DFT results

Q: What does HSE06 give for Fe substituting for Pt in HfPtSi (Pnma) (1 in 8)?
A: The substitution energy is 1.9 eV.

Q: What does PET-MAD-S 1.6 (machine-learned potential) give for Li substituting for Ir in Nb3Ir (Pm-3n) (1 in 8)?
A: The substitution energy is 3.1 eV.

Task: estimate the AM05 result for Au substituting for Al in Pd2Al (Pnma) (1 in 8) (remark: doubtful: it includes the strain energy of another functional's geometry).
Answer: substitution energy 2.3 eV

Q: What does r²SCAN give for a Nb_{V} center in Ca1 Na1 O4 V1 (Cmcm, orthorhombic) (1 out of 4)?
A: The substitution energy is -0.2 eV.